{"formula": "the aqueous cleavage of the Si-N bond of Si(OH)3-NHSiH3 (a cluster model of silicon nitride) by HF2⁻", "case": "3 further explicit waters, etchant at 1 mol/L, associative path", "xc": "ωB97M-V/SMD//B3LYP-D4", "remark": "this method missed its lab check; ωB97M-V's Si-N barriers are far below those from measured etch rates", "gas-phase electronic part of the Gibbs energy barrier at 25 °C [kJ/mol]": -72.7, "continuum solvation part of the Gibbs energy barrier at 25 °C [kJ/mol]": 50.6, "zero-point part of the Gibbs energy barrier at 25 °C [kJ/mol]": 16.9, "thermal enthalpy part of the Gibbs energy barrier at 25 °C [kJ/mol]": -6.8, "entropic (-TΔS) part of the Gibbs energy barrier at 25 °C [kJ/mol]": 68.6}
{"formula": "the aqueous cleavage of the Si-O bond of Si(OSiH3)2(OH)-OSiH3 (a cluster model of SiO2) by water (helped by H3PO4)", "case": "3 further explicit waters, etchant at 1 mol/L, associative path", "xc": "ωB97M-V/SMD//B3LYP-D4", "remark": "this method missed its lab check", "gas-phase electronic part of the Gibbs energy barrier at 25 °C [kJ/mol]": -41.3, "continuum solvation part of the Gibbs energy barrier at 25 °C [kJ/mol]": 49.4, "zero-point part of the Gibbs energy barrier at 25 °C [kJ/mol]": -1.7, "thermal enthalpy part of the Gibbs energy barrier at 25 °C [kJ/mol]": -5.4, "entropic (-TΔS) part of the Gibbs energy barrier at 25 °C [kJ/mol]": 70.8}
{"formula": "HF-induced splitting of Y(OH)F(H₂O)-OY(OH)₂(H₂O) (Y₂O₃ model cluster) at its Y–O bond under aqueous conditions", "case": "3 additional explicit water molecules, 1 M etchant, pathway in which the metal first binds the incoming group", "xc": "ωB97M-V/SMD//B3LYP-D4", "remark": "this method missed its lab check; another path, with a much lower barrier, may be taken instead; the metal has fewer neighbors than in many solids, so may react far more easily than its film; the metal may hold too few waters; ωB97M-V's barriers on metals are below measured ones; forms with a further bridge, which can be much lower, were left out", "gas-phase electronic part of the Gibbs energy barrier at 25 °C [kJ/mol]": 49.9, "continuum solvation part of the Gibbs energy barrier at 25 °C [kJ/mol]": -0.7, "zero-point part of the Gibbs energy barrier at 25 °C [kJ/mol]": -4.2, "thermal enthalpy part of the Gibbs energy barrier at 25 °C [kJ/mol]": -2.2, "entropic (-TΔS) part of the Gibbs energy barrier at 25 °C [kJ/mol]": 2.0}
{"formula": "cleavage of the Ge-H bond in GeH(GeH₃)₂-H (Ge cluster model) by aqueous HF₂⁻", "case": "explicit solvation by 3 extra waters, 1 molar etchant, direct channel, not via an adduct", "xc": "ωB97M-V/SMD//B3LYP-D4", "remark": "this method missed its lab check; ωB97M-V's barriers for Ge and SiGe are far above those from measured etch rates", "gas-phase electronic part of the Gibbs energy barrier at 25 °C [kJ/mol]": 48.6, "continuum solvation part of the Gibbs energy barrier at 25 °C [kJ/mol]": 32.3, "zero-point part of the Gibbs energy barrier at 25 °C [kJ/mol]": 0.4, "thermal enthalpy part of the Gibbs energy barrier at 25 °C [kJ/mol]": 2.8, "entropic (-TΔS) part of the Gibbs energy barrier at 25 °C [kJ/mol]": 49.3}
{"formula": "the aqueous cleavage of the Si-N bond of Si(CH3)3-NHSiH3 (a cluster model of SiCN) by acid hydrolysis with H3O⁺", "case": "3 further explicit waters, etchant at 1 mol/L, associative path", "xc": "ωB97M-V/SMD//B3LYP-D4", "remark": "this method missed its lab check; ωB97M-V's Si-N barriers are far below those from measured etch rates", "gas-phase electronic part of the Gibbs energy barrier at 25 °C [kJ/mol]": -57.3, "continuum solvation part of the Gibbs energy barrier at 25 °C [kJ/mol]": 20.0, "zero-point part of the Gibbs energy barrier at 25 °C [kJ/mol]": 16.4, "thermal enthalpy part of the Gibbs energy barrier at 25 °C [kJ/mol]": -0.8, "entropic (-TΔS) part of the Gibbs energy barrier at 25 °C [kJ/mol]": 54.2}
{"formula": "Si-Cl hydrolysis of SiH₂(SiH₃)-Cl by H2O (halogen-etched Si cluster model, aqueous)", "case": "associative mechanism, in pure water, 3 extra water molecules treated explicitly", "xc": "ωB97M-V/SMD//B3LYP-D4", "remark": "this method missed its lab check; rough, as its top isn't a saddle", "gas-phase electronic part of the Gibbs energy barrier at 25 °C [kJ/mol]": -13.5, "continuum solvation part of the Gibbs energy barrier at 25 °C [kJ/mol]": -1.3, "zero-point part of the Gibbs energy barrier at 25 °C [kJ/mol]": 1.7, "thermal enthalpy part of the Gibbs energy barrier at 25 °C [kJ/mol]": 3.5, "entropic (-TΔS) part of the Gibbs energy barrier at 25 °C [kJ/mol]": 33.2}
{"formula": "hydrolysis of the Ge–Si bond in the SiGe cluster model GeH₂(OH)-SiH₃ by H2O in aqueous solution", "case": "in neat water with 3 additional explicit waters, direct route without adduct formation", "xc": "ωB97M-V/SMD//B3LYP-D4", "remark": "this method missed its lab check; ωB97M-V's barriers for Ge and SiGe are far above those from measured etch rates", "gas-phase electronic part of the Gibbs energy barrier at 25 °C [kJ/mol]": 215.3, "continuum solvation part of the Gibbs energy barrier at 25 °C [kJ/mol]": -84.7, "zero-point part of the Gibbs energy barrier at 25 °C [kJ/mol]": -1.1, "thermal enthalpy part of the Gibbs energy barrier at 25 °C [kJ/mol]": -0.3, "entropic (-TΔS) part of the Gibbs energy barrier at 25 °C [kJ/mol]": 39.2}
{"formula": "neutral hydrolysis of the Si–H bond of SiGeSn in aqueous media (cluster model: Si(SiH₃)(SnH₃)(OH)–H)", "case": "in neat water with 3 additional explicit waters, direct route without adduct formation", "xc": "ωB97M-V/SMD//B3LYP-D4", "remark": "this method missed its lab check", "gas-phase electronic part of the Gibbs energy barrier at 25 °C [kJ/mol]": 82.8, "continuum solvation part of the Gibbs energy barrier at 25 °C [kJ/mol]": -11.1, "zero-point part of the Gibbs energy barrier at 25 °C [kJ/mol]": -5.0, "thermal enthalpy part of the Gibbs energy barrier at 25 °C [kJ/mol]": -2.3, "entropic (-TΔS) part of the Gibbs energy barrier at 25 °C [kJ/mol]": 48.9}
{"formula": "the aqueous cleavage of the Ge-O bond of Ge(OGeH3)(OH)2-OGeH3 (a cluster model of GeO2) by HF", "case": "3 further explicit waters, etchant at 1 mol/L, associative path", "xc": "ωB97M-V/SMD//B3LYP-D4", "remark": "this method missed its lab check", "gas-phase electronic part of the Gibbs energy barrier at 25 °C [kJ/mol]": -38.5, "continuum solvation part of the Gibbs energy barrier at 25 °C [kJ/mol]": 13.6, "zero-point part of the Gibbs energy barrier at 25 °C [kJ/mol]": 8.7, "thermal enthalpy part of the Gibbs energy barrier at 25 °C [kJ/mol]": -4.1, "entropic (-TΔS) part of the Gibbs energy barrier at 25 °C [kJ/mol]": 62.6}
{"formula": "the aqueous cleavage of the Zr-O bond of ZrF3-OZr(OH)3 (a cluster model of ZrO2) by HF", "case": "3 further explicit waters, etchant at 1 mol/L, a path on which the metal first binds the new group", "xc": "ωB97M-V/SMD//B3LYP-D4", "remark": "this method missed its lab check; another path, with a much lower barrier, may be taken instead; the metal has fewer neighbors than in many solids, so may react far more easily than its film; the metal may hold too few waters; ωB97M-V's barriers on metals are below measured ones; forms with a further bridge, which can be much lower, were left out", "gas-phase electronic part of the Gibbs energy barrier at 25 °C [kJ/mol]": 45.1, "continuum solvation part of the Gibbs energy barrier at 25 °C [kJ/mol]": 13.2, "zero-point part of the Gibbs energy barrier at 25 °C [kJ/mol]": -2.5, "thermal enthalpy part of the Gibbs energy barrier at 25 °C [kJ/mol]": -1.6, "entropic (-TΔS) part of the Gibbs energy barrier at 25 °C [kJ/mol]": 2.7}
{"formula": "Ge wet-etch step modeled by Ge-Ge cleavage of the GeH(GeH₃)F-GeH₃ cluster with HF in water", "case": "3 added explicit waters, c(etchant) = 1 mol/L, along the associative path", "xc": "ωB97M-V/SMD//B3LYP-D4", "remark": "this method missed its lab check; ωB97M-V's barriers for Ge and SiGe are far above those from measured etch rates", "gas-phase electronic part of the Gibbs energy barrier at 25 °C [kJ/mol]": 145.4, "continuum solvation part of the Gibbs energy barrier at 25 °C [kJ/mol]": -50.5, "zero-point part of the Gibbs energy barrier at 25 °C [kJ/mol]": 1.2, "thermal enthalpy part of the Gibbs energy barrier at 25 °C [kJ/mol]": 1.9, "entropic (-TΔS) part of the Gibbs energy barrier at 25 °C [kJ/mol]": 46.5}
{"formula": "aqueous cleavage of the Hf-O bond of Hf(OH)3-OTi(OH)3 (a cluster model of doped or mixed HfO2) by OH⁻", "case": "microsolvated by 3 additional H2O, c(etchant) = 1 mol/L, bond hydrolysis", "xc": "ωB97M-V/SMD//B3LYP-D4", "remark": "this method missed its lab check; the metal has fewer neighbors than in many solids, so may react far more easily than its film; the metal may hold too few waters; ωB97M-V's barriers on metals are below measured ones; forms with a further bridge, which can be much lower, were left out", "gas-phase electronic part of the Gibbs energy barrier at 25 °C [kJ/mol]": 75.6, "continuum solvation part of the Gibbs energy barrier at 25 °C [kJ/mol]": -19.1, "zero-point part of the Gibbs energy barrier at 25 °C [kJ/mol]": 7.1, "thermal enthalpy part of the Gibbs energy barrier at 25 °C [kJ/mol]": -5.0, "entropic (-TΔS) part of the Gibbs energy barrier at 25 °C [kJ/mol]": 11.0}
{"formula": "Ga-As bond breaking by acid hydrolysis (H₃O⁺, aqueous) in the Ga(OH)₂(H₂O)-AsH₂ cluster model of GaAs", "case": "microsolvated by 4 additional H2O, c(etchant) = 1 mol/L, bond hydrolysis", "xc": "ωB97M-V/SMD//B3LYP-D4", "remark": "this method missed its lab check; the metal has fewer neighbors than in many solids, so may react far more easily than its film; the metal may hold too few waters; ωB97M-V's barriers on metals are below measured ones", "gas-phase electronic part of the Gibbs energy barrier at 25 °C [kJ/mol]": 119.7, "continuum solvation part of the Gibbs energy barrier at 25 °C [kJ/mol]": -31.6, "zero-point part of the Gibbs energy barrier at 25 °C [kJ/mol]": -13.3, "thermal enthalpy part of the Gibbs energy barrier at 25 °C [kJ/mol]": -3.1, "entropic (-TΔS) part of the Gibbs energy barrier at 25 °C [kJ/mol]": 6.6}
{"formula": "F⁻-mediated splitting of Ge(OGeH₃)(OH)₂-OGeH₃ (GeO₂ model cluster) at its Ge–O bond under aqueous conditions", "case": "3 added explicit waters, c(etchant) = 1 mol/L, along the associative path", "xc": "ωB97M-V/SMD//B3LYP-D4", "remark": "this method missed its lab check", "gas-phase electronic part of the Gibbs energy barrier at 25 °C [kJ/mol]": -63.4, "continuum solvation part of the Gibbs energy barrier at 25 °C [kJ/mol]": 65.1, "zero-point part of the Gibbs energy barrier at 25 °C [kJ/mol]": 2.8, "thermal enthalpy part of the Gibbs energy barrier at 25 °C [kJ/mol]": -7.2, "entropic (-TΔS) part of the Gibbs energy barrier at 25 °C [kJ/mol]": 73.9}
{"formula": "Si-C bond-breaking step in wet etching of low-k SiCOH (modeled by the SiF₃-CH₃ cluster) by aqueous OH⁻", "case": "no further explicit waters, etchant at 1 mol/L, associative path", "xc": "ωB97M-V/SMD//B3LYP-D4", "remark": "this method missed its lab check; with so few waters the separated reactants lie too high, so the etchant seems too reactive", "gas-phase electronic part of the Gibbs energy barrier at 25 °C [kJ/mol]": 144.4, "continuum solvation part of the Gibbs energy barrier at 25 °C [kJ/mol]": 22.4, "zero-point part of the Gibbs energy barrier at 25 °C [kJ/mol]": -14.4, "thermal enthalpy part of the Gibbs energy barrier at 25 °C [kJ/mol]": -0.4, "entropic (-TΔS) part of the Gibbs energy barrier at 25 °C [kJ/mol]": 0.3}
{"formula": "the aqueous oxidation of the Si-H bond of Si(SiH3)(PH2)(OH)-H (a cluster model of silicon with phosphorus) by HO2⁻", "case": "3 further explicit waters, etchant at 1 mol/L, multistep oxidation", "xc": "ωB97M-V/SMD//B3LYP-D4", "remark": "this method missed its lab check; probably too high, as this functional overestimates saddles with a long O-O bond", "gas-phase electronic part of the Gibbs energy barrier at 25 °C [kJ/mol]": 54.1, "continuum solvation part of the Gibbs energy barrier at 25 °C [kJ/mol]": 6.7, "zero-point part of the Gibbs energy barrier at 25 °C [kJ/mol]": -6.9, "thermal enthalpy part of the Gibbs energy barrier at 25 °C [kJ/mol]": -1.4, "entropic (-TΔS) part of the Gibbs energy barrier at 25 °C [kJ/mol]": 6.3}